DFT results

In₃Ga₃N₄As₂ (space group P3m1, trigonal) by PBE (remark: doubtful: it includes the strain energy of another functional's geometry) -> formation energy 0.08 eV per atom
CdS (space group P6₃mc, hexagonal), 1.5 GPa by PBE -> directionally averaged hole effective mass (harmonic mean) 0.313 m₀ [measured: CdS (wurtzite, P63mc) at ambient pressure: hole mass 0.8 m_e]
CdSn2CuO4 (space group P4mm) by optB88-vdW (remark: doubtful) -> electronic density of states near the Fermi level (within about 0.2 eV) 0.174 states/eV per atom
ordered Mo₀.₂₅W₀.₇₅ (space group P2/m, monoclinic), lattice fixed to that of TaW₃ by PBE -> mean NN distance 2.776 Å, average nearest-neighbor distance at the 8-coordinate Mo site 2.781 Å